The reaction Hf(NEtMe)4 → Hf(NEtMe)3* + NEtMe* (Hf(NEtMe)4 = tetrakis(ethylmethylamido)hafnium) at a full inhibitor layer of (dimethylamino)trimethylsilane (bound by SiMe3(NMe2) → SiC5H14N* + ½ H2; 2.0 per nm²) on clean W(110) (1.48 nm² cell) was studied in r2SCAN+rVV10 (remark: the inhibitors move aside, over an unknown barrier), where its q$_{B}$(reacting W, TS) from Bader charge analysis equals 0.31 e, its q$_{B}$(reacting Hf, TS) from Bader charge analysis equals 2.35 e and its q$_{B}$(reacting N, TS) from Bader charge analysis equals -1.17 e.